First-principles data

wurtzite ZnO with scandium substituted on 12.5% of cation sites and a compensating cation-vacancy concentration of 6.25% of cation sites (stress-free, one quasi-random Zn39Sc6O48 cell) was studied in HSE06 hybrid DFT (remark: not checked against measurements), where its static dielectric constant perpendicular to c at fixed strain equals 8.22 and its clamped static relative permittivity along the c axis equals 10.63. Within DFT-LDA, wurtzite-structure GaN containing 16.7 at.% lithium and 16.7 at.% tantalum relative to total cations (stress-free, one quasi-random Ga32Li8Ta8N48 cell) (remark: not checked against measurements; the gap is narrow, which makes responses unsure) is found to have a static dielectric constant perpendicular to c at fixed strain of 13.09 and a clamped static relative permittivity along the c axis of 17.93. Within r2SCAN+rVV10, Ca-doped wurtzite ZnS with Ca on 41.7% of cation sites (stress-free, one quasi-random Zn28Ca20S48 cell) (remark: not checked against measurements) is found to have a static dielectric constant perpendicular to c at fixed strain of 9.31, a clamped static relative permittivity along the c axis of 11.51, an electronic dielectric constant in the basal plane of 4.71 and an ε∞ (E ∥ c) of 4.84. Within DFT (PBEsol), wurtzite-structure GaN containing 8.33 at.% strontium and 8.33 at.% tin relative to total cations (stress-free, one quasi-random Ga40Sr4Sn4N48 cell) (remark: not checked against measurements) is found to have a static dielectric constant perpendicular to c at fixed strain of 11.44 and a clamped static relative permittivity along the c axis of 12.81.